NiGa2CrO6 (C2/c) | r2SCAN+U | nickel phonon band centre 233 cm-1 | gallium phonon band centre 247 cm-1 | chromium phonon band centre 327 cm-1 | oxygen phonon band centre 472 cm-1
AsPO4 (Pnma) | r2SCAN+rVV10 | arsenic phonon band centre 223 cm-1 | phosphorus phonon band centre 630 cm-1 | oxygen phonon band centre 516 cm-1
Zr2Si (I4/mcm) | r²SCAN | zirconium phonon band centre 169 cm-1 | silicon phonon band centre 297 cm-1
Al2TiBr8 (C2/c) | r2SCAN+U+rVV10 | aluminum phonon band centre 338 cm-1 | titanium phonon band centre 180 cm-1 | bromine phonon band centre 107 cm-1
NaHg2O2I (P6222) | r²SCAN | sodium phonon band centre 155 cm-1 | mercury phonon band centre 88 cm-1 | oxygen phonon band centre 403 cm-1 | iodine phonon band centre 66 cm-1
TiTa(PO4)3 (R3c) | r²SCAN | titanium phonon band centre 331 cm-1 | tantalum phonon band centre 189 cm-1 | phosphorus phonon band centre 653 cm-1 | oxygen phonon band centre 512 cm-1
RbB3N2H12 (P21/c) | r²SCAN | rubidium phonon band centre 66 cm-1 | boron phonon band centre 665 cm-1 | nitrogen phonon band centre 679 cm-1 | hydrogen phonon band centre 1500 cm-1
Fr2AgCmCl6 (Fm-3m) | r2SCAN+rVV10 | francium phonon band centre 37 cm-1 | silver phonon band centre 75 cm-1 | mean phonon wavenumber (Cm) 87 cm-1 | chlorine phonon band centre 134 cm-1
LiMn(CO3)2 (P-1) | r2SCAN+U | lithium phonon band centre 283 cm-1 | manganese phonon band centre 268 cm-1 | carbon phonon band centre 1004 cm-1 | oxygen phonon band centre 535 cm-1
Sr3As2 (Pnma) | r2SCAN+rVV10 | strontium phonon band centre 109 cm-1 | arsenic phonon band centre 123 cm-1
BaSc2(P2O7)2 (P-1) | r²SCAN | barium phonon band centre 75 cm-1 | scandium phonon band centre 293 cm-1 | phosphorus phonon band centre 646 cm-1 | oxygen phonon band centre 517 cm-1
CsBeF3 (Pnma) | r²SCAN | cesium phonon band centre 60 cm-1 | beryllium phonon band centre 709 cm-1 | fluorine phonon band centre 284 cm-1